DFT results

When Hf4CoAg in P4/mmm, tetragonal is calculated with LDA, the mean density of states in a window of roughly ±0.4 eV centred on E_F is 0.776 states/eV per atom and the maximum spin magnetic moment on a single atom is 0.003 μ_B.
When neutral V_Ca in Ca2ScAg3 in P4/mmm, tetragonal (simulation box of 24 atoms) is calculated with r²SCAN, the mean density of states in a window of roughly ±0.4 eV centred on E_F is 0.684 states/eV per atom.
We ran vdW-DF-cx on HfCoAl in P31m, trigonal and found that its mean density of states in a window of roughly ±0.4 eV centred on E_F is 0.707 states/eV per atom.
We ran r²SCAN on Zr5RuSb3 in P63/mcm and found that its mean density of states in a window of roughly ±0.4 eV centred on E_F is 0.735 states/eV per atom.
When Hf_Nb (12-fold site) in Nb2B3 in C2/c, monoclinic (1 of 20 replaced) is calculated with SOGGA, the mean density of states in a window of roughly ±0.4 eV centred on E_F is 0.281 states/eV per atom.
When Bi_Si (4-fold site) in Y2Ni4AlSi3 in C222, orthorhombic (1 of 9 replaced) is calculated with r²SCAN+SOC, the mean density of states in a window of roughly ±0.4 eV centred on E_F is 0.552 states/eV per atom.
We ran HSE12 on a neutral Ta-on-Ti antisite in Ta2TiC3 in P-3m1 (48-atom cell) and found that its mean density of states in a window of roughly ±0.4 eV centred on E_F is 0.251 states/eV per atom.
We ran r²SCAN+rVV10 on Co2InSn2Pb in Cmmm, orthorhombic and found that its mean density of states in a window of roughly ±0.4 eV centred on E_F is 0.659 states/eV per atom and its excess enthalpy over a mechanical mixture of P4/mbm CoInSn and P4/mbm CoSnPb is 6.889 meV/atom.
When Ga substituting for Ge (site 2 of 3) in Ca2Cu3AlGe4 in P-4m2 (12.5% Ga) is calculated with r²SCAN, the mean density of states in a window of roughly ±0.4 eV centred on E_F is 0.254 states/eV per atom.
When La2Cu3Al in P63/mmc is calculated with vdW-DF3-opt1, the mean density of states in a window of roughly ±0.4 eV centred on E_F is 0.516 states/eV per atom.
When vanadium on the Pt site in 1T-platinum diselenide (1 of 9 replaced) is calculated with r²SCAN+D3(BJ), the mean density of states in a window of roughly ±0.4 eV centred on E_F is 0.230 states/eV per atom, the near-E_F spin polarization is 33.17 %, the cell spin magnetic moment is 1.909 μ_B and the maximum spin magnetic moment on a single atom is 1.800 μ_B.
When Ti2MoPt in P4/mmm, tetragonal is calculated with OFR2, the mean density of states in a window of roughly ±0.4 eV centred on E_F is 0.701 states/eV per atom.
When WMo3P6As2 in Cm, monoclinic is calculated with GAM, the mean density of states in a window of roughly ±0.4 eV centred on E_F is 0.192 states/eV per atom.
We ran LDA on Ti5MoCu2 in I4/mmm and found that its mean density of states in a window of roughly ±0.4 eV centred on E_F is 1.335 states/eV per atom.
We ran BEEF-vdW on Ni_Zn (next to 4 Au and 4 Zn) in ZrAuZn2 in F-43m, cubic (1 of 16 replaced) and found that its mean density of states in a window of roughly ±0.4 eV centred on E_F is 0.311 states/eV per atom.
When neutral V_U in UPdGa in P31m, trigonal (simulation box of 27 atoms) is calculated with HSE06, the mean density of states in a window of roughly ±0.4 eV centred on E_F is 0.465 states/eV per atom, the near-E_F spin polarization is 4.36 %, the cell spin magnetic moment is 18.74 μ_B and the maximum spin magnetic moment on a single atom is 2.052 μ_B.
When Hf_Ti in Ti2InN MAX phase (1 of 16 replaced) is calculated with MS-B86bl, the mean density of states in a window of roughly ±0.4 eV centred on E_F is 0.498 states/eV per atom.
When A15 trichromium silicide is calculated with HISS, the mean density of states in a window of roughly ±0.4 eV centred on E_F is 0.443 states/eV per atom.
We ran PBEsol on NbPt9Zn2 in P4/mmm, tetragonal and found that its mean density of states in a window of roughly ±0.4 eV centred on E_F is 0.597 states/eV per atom.
When Li_Mg in MgScRh4 in F-43m, cubic (1 of 4 replaced) is calculated with r²SCAN, the mean density of states in a window of roughly ±0.4 eV centred on E_F is 0.821 states/eV per atom.
We ran HISS on Sc15WSi32 in P1, triclinic and found that its mean density of states in a window of roughly ±0.4 eV centred on E_F is 0.273 states/eV per atom.
We ran SG4 on Ga_Ge in Sr2GeAsSb in P-1, triclinic (1 of 6 replaced) and found that its mean density of states in a window of roughly ±0.4 eV centred on E_F is 0.203 states/eV per atom.
We ran r²SCAN on Co2Pd2PtMn4 in C2/m, monoclinic and found that its mean density of states in a window of roughly ±0.4 eV centred on E_F is 0.664 states/eV per atom, its near-E_F spin polarization is -26.12 % and its maximum spin magnetic moment on a single atom is 3.737 μ_B.
We ran HSE06 on ScNbPd6 in P4/mmm, tetragonal and found that its mean density of states in a window of roughly ±0.4 eV centred on E_F is 0.292 states/eV per atom.
We ran r²SCAN+SOC on B_P in BaIrP in P213, cubic (1 of 8 replaced) and found that its mean density of states in a window of roughly ±0.4 eV centred on E_F is 0.434 states/eV per atom.
We ran optPBE-vdW on Ca_La (15-fold site) in La2Zn5Sn in P21/m, monoclinic (1 of 8 replaced) and found that its mean density of states in a window of roughly ±0.4 eV centred on E_F is 0.499 states/eV per atom.
We ran PBEsol on neutral V_Nb in Nb2Cr3Al in R-3m, rhombohedral (simulation box of 24 atoms) and found that its mean density of states in a window of roughly ±0.4 eV centred on E_F is 0.812 states/eV per atom.
We ran v2-sregTM on Fe substituting for Mo in VMoO5 in P4/n (1 in 4) and found that its mean density of states in a window of roughly ±0.4 eV centred on E_F is 0.105 states/eV per atom, its near-E_F spin polarization is -63.42 %, its cell spin magnetic moment is 3.999 μ_B and its maximum spin magnetic moment on a single atom is 3.610 μ_B.
We ran r²SCAN on AgCu2SbSe4 in I-42m, tetragonal and found that its mean density of states in a window of roughly ±0.4 eV centred on E_F is 0.233 states/eV per atom.
We ran HSE06 on neutral Au_i in Ca2Au3Zn6 in P31m, trigonal (simulation box of 33 atoms) and found that its mean density of states in a window of roughly ±0.4 eV centred on E_F is 0.331 states/eV per atom.
When Sr5Mg4Zn in P4/mmm, tetragonal is calculated with HSE06, the mean density of states in a window of roughly ±0.4 eV centred on E_F is 0.742 states/eV per atom.
We ran optB86b-vdW on YPd3Ga4 in P4/mmm, tetragonal and found that its mean density of states in a window of roughly ±0.4 eV centred on E_F is 0.483 states/eV per atom.